DFT results

| crystal | symmetry | system | functional | remark | result | measured |
|---|---|---|---|---|---|---|
| In2TeSSe | Cc | - | r2SCAN meta-GGA | without LO-TO splitting | highest-frequency Γ mode without LO–TO splitting 318 cm⁻¹ | - |
| Ga2Zn | C2/m | - | DFT (PBEsol) | - | V/N 17 Å³ per atom | - |
| SrGa2O4 | P21/m | on the lattice of SrIn2O4 | DFT (PBEsol) | - | computed band-gap energy 2.1 eV | unstrained SrGa2O4 (phase not stated): optical gap = 4.7 eV (optical absorption) |
| CuAgBi2O4 | C2/m | - | r2SCAN+rVV10 | - | CBM effective mass 0.39 m0 | - |
| NaLiZnSe2 (sodium lithium zinc selenide) | P3m1 | - | MACE-MPA-0 (machine-learned potential) | - | bulk modulus K 32 GPa | - |
| AuAlTe2 (gold aluminum telluride) | I-42d | lattice fixed to that of AuGaTe2 | Hartree-Fock | - | computed minimum direct band gap 6.921 eV | - |
| TiMo2NbC2 | Pm | - | HISS | - | V/N 13 Å³ per atom | - |
| Ti3Si5 (titanium silicide) | P-62m | - | r2SCAN meta-GGA | - | resistivity ρ at 300 K 78 micro-ohm cm | - |